Calculated properties

A 2D form of TlCaI3 (space group No. 11) (1 monolayer) was studied in rVV10, where its cleavage energy equals 0.28 J/m2.